Task: estimate the ωB97M-V/SMD//B3LYP-D4 result for the intermediate in the aqueous cleavage of the Ga-O bond of Ga(OH)2(H2O)-OGa(OH)2(H2O) (a cluster model of Ga2O3) by HF with H3O⁺ (3 further explicit waters, etchant at 1 mol/L, its parts already together, a path on which the metal first binds the new group; at this point: with the bond whole and a new group other than water on the metal).
Answer: WBI of the Ga–O bond to the leaving group 0.43, IAO atomic charge at the Ga centre 1.37 e, IAO charge on the leaving O -0.82 e and Ga–F Wiberg index for the newly created bond 0.53